Calculated properties

1. V_O near the interface of an amorphous Al2O3 layer on bixbyite In2O3(001), 1.9 Å into the amorphous Al2O3 from interface 1, total charge +1, reaction: H in the O vacancy → the vacancy + H on a nearby anion: DFT (r2SCAN) (remark: one path at one site in one model; only H's modes are counted; not checked against measurements) ΔZPE of the forward barrier for H -0.048 eV, forward-barrier shift from zero-point motion with deuterium -0.034 eV, ZPE correction to the reverse activation energy (H) -0.140 eV, change in reverse barrier height due to zero-point energy, D case -0.099 eV, reaction-energy shift from zero-point motion for ¹H 0.092 eV, ΔE_ZPE (reaction, D) 0.065 eV
2. SiO2/Si0.75Ge0.25(001) strained to Si, Si dangling bond (backed by two Si and one Ge, a centre of the Pb family) near the interface, 0.9 Å into the Si0.75Ge0.25 from interface 1, total charge +1, reaction: Si-H + H in a bond of the channel → bare Si + H2: DFT (r2SCAN) (remark: one path at one site in one model; the reactants have a lower arrangement; a lower spin state wasn't relaxed; only H's modes are counted; the same calculation in HSE06 missed its lab check) ΔZPE of the forward barrier for H -0.060 eV, forward-barrier shift from zero-point motion with deuterium -0.042 eV, ZPE correction to the reverse activation energy (H) -0.028 eV, change in reverse barrier height due to zero-point energy, D case -0.020 eV, reaction-energy shift from zero-point motion for ¹H -0.032 eV, ΔE_ZPE (reaction, D) -0.023 eV